First-principles data

bare β-Si3N4(0001), C atom (bonded to O and Mo; C-O 1.13 Å, C-Mo 2.14 Å) of intact adsorbed Mo(CO)6, coverage 0.67 per nm² | r2SCAN+rVV10 (remark: the surface is metastable, as it has a lower form; at best metastable, as a reacted form is lower) | height above the adsorbate-free surface's top heavy atom: 3.1 Å